Formula, Case, Functional, Remark, EV-referenced ε(+3/+2) of bixbyite In2O3 [eV], EV-referenced ε(+2/+1) of bixbyite In2O3 [eV]
near-interface O vacancy with H incorporated in an amorphous Al2O3/bixbyite In2O3(001) stack, "within non-crystalline Al2O3, 0.1 Å from interface no. 1", HISS, one site in one model; a metastable level in HSE06; the passivant doesn't stay bonded at the defect; the same calculation in HSE06 missed its lab check, 3.15, 2.87